DFT results

1. MnIr3 (space group #63): HSE06 calculated band gap 0.00 eV
2. C2N4O4S3 (space group #15), at 3 GPa: rVV10 lowest ω_opt(Γ) (< 0 if imaginary) 55.48 cm^-1
3. GeSb2Se2Te2 (space group R-3m): HSE12s calculated band gap 0.00 eV
4. RhBO3 (space group #167): r2SCAN incompressibility 230 GPa
5. Mg2ZnSnO4 (space group C2/m): MACE-MPA-0 (machine-learned potential) formation energy per atom -1.88 eV/atom
6. LiVIrAl (space group #216): PBEsol+DMFT max. long-lived d moment (PM state) 0.102 Bohr magnetons, largest instantaneous d-shell moment m_inst 1.888 Bohr magnetons, effective mass enhancement 1.200
7. rock-salt HfC (space group Fm-3m): r2SCAN average volume per atom 12.4 A^3/atom
8. HgP2 (space group P63/mmc): LDA (remark: doubtful: it includes the strain energy of another functional's geometry) formation energy per atom 0.07 eV/atom
9. V3ReS6Se2 (space group #44), on the lattice of Ta3ReS6Se2: rVV10 mean nearest-neighbour distance 2.435 Å, ⟨d⟩ from the V site to its 6 NNs 2.456 Å
10. TiAl3-type Pd3In, +1.5% uniaxial strain along [100]: PET-OMat-S (machine-learned potential) average volume per atom 16.5 A^3/atom
11. CdTlSbS (space group R3m): PBEsol average volume per atom 30.8 A^3/atom
12. C2H5NO2 (space group #4), at 4 GPa: RPA@r2SCAN ΔH relative to P31 -3.05 meV per atom
13. W3OsS4 (space group P-1): r2SCAN formation energy per atom -0.24 eV/atom
14. Ru4Rh3Co (space group Pm), -0.8% biaxial strain in the (001) plane: PBEsol net spin moment 0.21 μ_B/atom
15. W2S3 (space group #11): r2SCAN minimum first-shell distance around W 2.340 Å, longest center-to-vertex distance in the W coordination polyhedron 2.815 Å
16. WMo3CrC5 (space group Amm2): vdW-DF-cx density of states N(E) averaged over approximately E_F ± 0.2 eV 0.234 states/eV per atom
17. LaY2RhPd2Ge3 (space group #38): LDA density of states N(E) averaged over approximately E_F ± 0.2 eV 0.428 states/eV per atom
18. CmO2 (space group #225), -1.5% biaxial strain in the (111) plane: PBEsol+U maximum site-projected spin moment 6.435 Bohr magnetons
19. Ru4Co2PdNi (space group #38), on the lattice of Fe4Co2PdNi: PBEsol density of states N(E) averaged over approximately E_F ± 0.2 eV 1.297 states/eV per atom, spin polarisation near the Fermi level -5.54 %, maximum site-projected spin moment 0.819 Bohr magnetons
20. CaSn4Se5 (space group #166), +1.2% shear strain between [0001] and [11-20]: r2SCAN strain-induced change in total energy 0.559 meV per atom, shear stress 0.546 GPa
21. TiCo2NiSi5 (space group #156): MS2 (remark: doubtful: it includes the strain energy of another functional's geometry) formation energy per atom -0.35 eV/atom
22. cubic CaSiO3 perovskite: WC hole conductivity effective mass (directional harmonic mean) 0.853 m₀
23. LaMoO4 (space group C2/c): MACE-MPA-0 (machine-learned potential) incompressibility 115 GPa
24. baddeleyite-type ScOF, +1% biaxial strain in the (001) plane: r2SCAN calculated band gap 4.94 eV